SrMg$_5$Ge$_2$ in Immm by r²SCAN → formation energy per atom -0.33 eV per atom